When the gas-phase reaction AuF → Au + F is calculated with PBE0-D3(BJ), the r(Au-F), leaving ligand, reactant geometry is 1.927 Å, the total Wiberg-Mayer bond index to the leaving ligand is 0.69, the inverse compliance constant of the breaking bond is 308 N/m, the Q_Bader(L), L = leaving ligand, reactant geometry is -0.56 e and the De to unrelaxed fragments is 278 kJ mol⁻¹.